Simulation summary

We ran HSE06 hybrid DFT on a substitutional Al impurity paired with a lattice vacancy in silicon (charge -1, spin 1, about D3d symmetry, nucleus: Si with 4 Si at 2.35 to 2.36 Å, 3.96 Å from the atom with the most spin, mean of 12 alike) (remark: the ground state is unsure; the isotropic part lacks core polarization) and found that its ²⁹Si HFC A_xx (principal value of smallest magnitude) is -2.82 MHz, its median-magnitude eigenvalue of A(²⁹Si) is -2.88 MHz and its largest-magnitude principal component of A(²⁹Si) is -7.19 MHz.